{"compound": "antimony nitride (SbN)", "space_group": "C2/m", "method": "r²SCANh", "theoretical smallest valence-to-conduction band gap at the same k-point [eV]": 2.429}
{"compound": "Ga2 In1 P3", "space_group": "Cc", "method": "DFT (r2SCAN)", "mean nearest-neighbour (NN) distance of gallium for a coordination number of 4 [Å]": 2.372}